Crystal, Symmetry, System, Theory, Remark, Result
elementary step Mo(NH₃)(OH)* → Mo(NH₂)(OH)* + H* on β-Mo₂N(001) (Mo/N termination), -, -, rev-vdW-DF2, this method missed its lab check, transition-state energy relative to the adsorbed reactant 0.58 eV
"loss of one H atom from adsorbed CH₂CN to the W(110) surface, leaving CHCN* and H*", -, -, RPBE//rev-vdW-DF2, -, transition-state energy relative to the adsorbed reactant 0.92 eV
scandium trialuminide(110) slab, "Pm3̄m, cubic", outer planes as cut: AlSc/Al2/AlSc/Al2 at depths of 0.0/1.4/2.9/4.3 Å, r2SCAN+rVV10//rev-vdW-DF2, not checked against measurements, surface energy (at mid-range chemical potentials) 1.85 J/m²
non-defect Zn-O bond near the interface of a-InGaZn₄O₇ covered by a-HfO₂, -, "1.9 Å into the amorphous InGaZn4O7 from interface 2, total charge 0, reaction: Zn-O + H2 → Zn-H + H-O", HSE06 + transition-state theory with a kT/h prefactor, one path at one site in one model; may include a change elsewhere in the stack; not checked against measurements, "common logarithm of the forward rate coefficient in s⁻¹, with zero-point correction, at 125 °C 4.3; common logarithm of the forward rate coefficient in s⁻¹, with zero-point correction, at 400 °C 8.0"
"hydroxylated α-cristobalite SiO₂(101) (single silanols, 4.9 OH/nm²)", -, "Cl atom (in Cl2OV; bonded to V; one of 2 alike) of the adsorbed product of the step O-H* + VOCl3 → O-VOCl2* + HCl, coverage 0.61 × 10¹⁴ cm⁻²", r2SCAN ΔSCF on r2SCAN+rVV10 geometries, "its lab check passed, but had no case like this; the product may have lower forms", Cl 2p3/2 XPS binding energy referred to the vacuum level of the surface before adsorption and calibrated to a single measured peak 205.55 eV
"In-Ga-Zn oxide (amorphous, 3:1:1 metal atomic ratio)", -, "O atom (bonded to 2 In and 2 Ga; 2.77 Å from the defect) at interstitial H (charge -1; as H on metal; nearest metals Zn at 1.7 Å, In at 1.9 Å, In at 3.0 Å, In at 3.3 Å and Ga at 3.4 Å)", HSE06 on r2SCAN geometries, such values missed their lab check; a learned potential made the glass; usually not the lowest form at this charge, ¹⁷O quadrupolar coupling constant C_Q 3.41 MHz
a-In-Zn-O (cation ratio In:Zn = 1:1), -, "In atom (bonded to 5 O; 3.25 Å from the defect) at interstitial H (charge -1; as a hydroxyl; nearest metals Zn at 2.4 Å, Zn at 2.6 Å, Zn at 2.7 Å, Zn at 2.7 Å and Zn at 2.9 Å)", r²SCAN, "not checked against measurements; a learned potential made the glass; it may ionize in a larger cell; metals trap two of the electrons, and in HSE06 such forms are almost never as stable as charge +1; includes a lasting rearrangement of the glass; without the cell's charged background, about 0.2 eV higher per unit of positive charge; with the core hole its sign may differ", initial-state In 1s core-level binding energy shift relative to the In average in the defect-free film 0.01 eV; initial-state chemical shift of the In 1s XPS binding energy from the same atom's defect-free value 0.26 eV
appearance of H⁺ from gaseous CHBr₂ under electron impact (co-products: CBr₂ + 2 e⁻), -, -, r2SCAN-D4//ωB97X-D3(BJ), not checked against measurements, 0 K thermochemical threshold energy 17.40 eV